Computed values

V2MgS5O (Cm) by DFT (r2SCAN) (remark: doubtful: the cell and its end members may not have kept one structure) => mixing energy relative to MgV2O6 and MgV2S6 in the C2/m structure 40.46 meV atom⁻¹